{"formula": "CdZn3S3Te", "sg": "Cm", "case": "(010) surface, 9.9 Å film", "xc": "BEEF-vdW", "remark": "doubtful: it includes the strain energy of another functional's geometry", "E_surf [J/m^2]": 0.2}
{"formula": "orthorhombic ScPtGa", "sg": "Pnma", "case": "titanium-for-scandium substitution (Ti_Sc), 1 out of 8", "xc": "WC", "remark": "doubtful: it includes the strain energy of another functional's geometry", "substitutional energy [eV]": 0.9}
{"formula": "pyrite-type PbO2", "case": "chlorine-for-oxygen substitution (Cl_O), 1 out of 16", "xc": "r²SCAN+rVV10", "substitutional energy [eV]": 1.1}
{"formula": "α-NiMoO4", "sg": "C2/m", "case": "Ta substituting for Mo (site 1 of 2), 1 in 4", "xc": "WC", "net spin magnetic moment per cell [μB]": 7, "largest on-site spin moment [μB]": 1.533}
{"formula": "CsCl-type YAl", "case": "(110) facet, film thickness 12.6 Å", "xc": "vdW-DF3-opt1", "near-Fermi-level density of states (DOS, window half-width ≈ 0.2 eV) [states/eV per atom]": 0.556}
{"formula": "tetragonal BaSrCa2Sb2O", "sg": "I4mm", "case": "(100) facet, film thickness 9.6 Å", "xc": "DFT-PBEsol", "IP [eV]": 2.6}
{"formula": "monoclinic Lu5Ir2", "sg": "C2/c", "case": "(001) facet, film thickness 10.4 Å", "xc": "DFT-r2SCAN", "E_surf [J/m^2]": 1.4}
{"formula": "rhombohedral MgLuAlO4", "sg": "R3m", "case": "(11-20) facet, film thickness 5.0 Å", "xc": "optB88-vdW", "IP [eV]": 5.4}
{"formula": "trigonal Cs2KI3", "sg": "P-3m1", "xc": "HSE12", "calculated energy gap [eV]": 5.1}
{"formula": "rhombohedral ordered PtTe0.875Se0.125", "sg": "R3m", "xc": "rev-vdW-DF2", "ΔEf [eV atom⁻¹]": -0.3}
{"formula": "monoclinic Mg6Pt5Ag", "sg": "P2/m", "case": "(001) facet, film thickness 6.8 Å", "xc": "HISS", "WF [eV]": 4.4}
{"formula": "KSnF3", "sg": "R-3", "case": "(10-11) surface, 10.7 Å film", "xc": "DFT-HSE06", "E_surf [J/m^2]": 0.2}
{"formula": "WCuAl", "sg": "P3112", "xc": "optB88-vdW", "remark": "doubtful: it includes the strain energy of another functional's geometry", "ΔEf [eV atom⁻¹]": 0.2}
{"formula": "monoclinic Sc2Se3", "sg": "P2_1/m", "case": "(100) facet, film thickness 13.0 Å", "xc": "revTPSS", "IP [eV]": 6.6}
{"formula": "tetragonal Sr2Pt3NiAl4", "sg": "P-4m2", "case": "neutral aluminum-on-strontium antisite defect (Al_Sr), 30-atom supercell, elemental reference states", "xc": "OFR2", "remark": "doubtful: it includes the strain energy of another functional's geometry", "formation energy [eV]": 2.3}
{"formula": "KNbO3", "sg": "Amm2", "case": "Cs substituting for K, 1 in 6", "xc": "MACE-MPA-0 (machine-learned potential)", "substitutional energy [eV]": 1.2}
{"formula": "tetragonal IrNi5Zn4", "sg": "P4/mmm", "xc": "DFT (LDA)", "remark": "doubtful: it includes the strain energy of another functional's geometry", "ΔEf [eV atom⁻¹]": -0.2}
{"formula": "orthorhombic ordered Rb2Al1.5In1.5", "sg": "Imm2", "xc": "DFT-r2SCAN", "mean atomic volume [Å^3/atom]": 35}
{"formula": "HBiSe2O6", "case": "neutral vacant selenium site (Vac_Se) (site 1 of 2) in a sheet, supercell size: 30 atoms", "xc": "DFT-HSE06", "calculated max. energy gap near EF [eV]": 3.257, "calculated energy gap between occupied and unoccupied states [eV]": 3.257, "net spin magnetic moment per cell [μB]": 2, "largest on-site spin moment [μB]": 0.645}
{"formula": "orthorhombic Pb3S2Se", "sg": "Immm", "case": "(100) facet, film thickness 10.5 Å", "xc": "DFT-PBEsol", "WF [eV]": 4.3}
{"formula": "tetragonal K4OBr2", "sg": "I4/mmm", "xc": "DFT-PBEsol", "remark": "doubtful", "average high-frequency dielectric constant": 2.782, "polarization-averaged long-wavelength refractive index": 1.668}
{"formula": "monoclinic Tl2Te3", "sg": "C2/c", "case": "(010) facet, film thickness 6.5 Å", "xc": "DFT-r2SCAN", "electron affinity χ [eV]": 3.8}
{"formula": "trigonal Cd2HgZn3S6", "sg": "P3m1", "xc": "DD-RSH-CAM", "calculated max. energy gap near EF [eV]": 2.354, "calculated energy gap between occupied and unoccupied states [eV]": 2.354}
{"formula": "Sr6Mg2N", "sg": "Fm-3m", "case": "neutral Sr-on-Mg antisite, 36-atom cell", "xc": "optB88-vdW", "near-Fermi-level density of states (DOS, window half-width ≈ 0.4 eV) [states/eV per atom]": 0.958}